Calculated properties

Calculations on tetragonal GaCu2BTe4 in No. 82 with DFT-PBEsol yield a lowest optical phonon at the zone centre (negative if imaginary) of 59.20 cm⁻¹.

With MACE-MPA-0 (machine-learned potential), we obtain for monoclinic ordered In0.5Al0.5P0.375As0.625 in No. 8 a lowest optical phonon at the zone centre (negative if imaginary) of 46.50 cm⁻¹.

With DFT-r2SCAN, we obtain for BeZn3Te4 in P-4m2 (-2.4% biaxial strain in the (100) plane) a lowest optical phonon at the zone centre (negative if imaginary) of 49.91 cm⁻¹, a mean electronic relative permittivity of 7.612 and a long-wavelength refractive index (mean over directions) of 2.759.

With DFT-r2SCAN, we obtain for rhombohedral ordered Ga0.4Sc0.4Al0.2N in No. 160 a lowest optical phonon at the zone centre (negative if imaginary) of 102.7 cm⁻¹, a mean electronic relative permittivity of 7.882 and a long-wavelength refractive index (mean over directions) of 2.807.

Calculations on TlGa3Al2P6 in P3m1 with SevenNet-0 (machine-learned potential) yield a lowest optical phonon at the zone centre (negative if imaginary) of 29.98 cm⁻¹.

Calculations on monoclinic TiO2 in No. 12 (in the unit cell of HfO2) with DFT-r2SCAN yield a lowest optical phonon at the zone centre (negative if imaginary) of -290.2 cm⁻¹.

With AM05, we obtain for Ti2WIn in P4/mmm a lowest optical phonon at the zone centre (negative if imaginary) of 123.4 cm⁻¹.

Calculations on rhombohedral SnS2 in No. 166 (+3% uniaxial deformation along [1-100]) with rVV10 yield a lowest optical phonon at the zone centre (negative if imaginary) of 25.04 cm⁻¹.